First-principles data

With scalar-relativistic r2SCAN, we obtain for a homonuclear pair of neutral lutetium atoms in isolation (lowest electronic state found) a highest occupied molecular orbital (HOMO) energy at r = 1.5 Å of -2.84 eV, a highest occupied molecular orbital (HOMO) energy at r = 1.6 Å of -2.61 eV, a highest occupied molecular orbital (HOMO) energy at r = 1.8 Å of -2.95 eV, a highest occupied molecular orbital (HOMO) energy at r = 2 Å of -2.31 eV, a highest occupied molecular orbital (HOMO) energy at r = 2.2 Å of -3.36 eV and a highest occupied molecular orbital (HOMO) energy at r = 2.4 Å of -3.36 eV.